DFT results

We ran HSE06 on a titanium interstitial in 4H-SiC (4H polytype, charge 0, spin 1, about Cs symmetry, nucleus: Si with 4 C at 1.86 to 1.98 Å and 1 Ti at 2.45 Å, 2.45 Å from the atom with the most spin, mean of 2 alike) (remark: the ground state is unsure; the isotropic part lacks core polarization) and found that its isotropic ²⁹Si hyperfine coupling a is 13.6 MHz and its axial ²⁹Si hyperfine coupling b (A∥ = a + 2b) is 0.82 MHz.

We ran HSE06 on interstitial Sc in diamond cubic Si (Fd-3m) (charge +1, spin 1, about C3v symmetry, nucleus: Si with 4 Si at 2.34 to 2.45 Å and 1 Sc at 2.82 Å, 2.82 Å from the atom with the most spin, mean of 3 alike) (remark: the ground state is unsure; the isotropic part lacks core polarization) and found that its isotropic ²⁹Si hyperfine coupling a is -2.24 MHz and its axial ²⁹Si hyperfine coupling b (A∥ = a + 2b) is -4.72 MHz.

We ran DD-PBE0 on HSE06 geometries on Ti on Si's site in beta-Si3N4 (P63/m) (charge -2, spin 1, about Cs symmetry, nucleus: Si with 4 N at 1.63 to 1.76 Å, 3.0 Å from the atom with the most spin, mean of 2 alike) (remark: the isotropic part lacks core polarization) and found that its isotropic ²⁹Si hyperfine coupling a is -20.9 MHz and its axial ²⁹Si hyperfine coupling b (A∥ = a + 2b) is -0.86 MHz.